First-principles data

| Formula | Space group | System | Theory | Result |
|---|---|---|---|---|
| orthorhombic GaO | Imm2, #44 | +1% uniaxial strain along [010], other dimensions held | r2SCAN | calculated smallest direct gap 2.044 eV |
| tetragonal H$_{4}$KMgRb | I4mm, #107 | at 15 GPa | PBE0 | calculated band gap 5.65 eV |
| rhombohedral NaRhSe$_{2}$ | R$\bar{3}$m, #166 | on the lattice of NaRhS2 | TM | calculated band gap 0.76 eV |
| hexagonal MgRh$_{5}$ | P$\bar{6}$2m, #189 | +2% biaxial strain in the (0001) plane | HSE06 | calculated band gap 0.00 eV |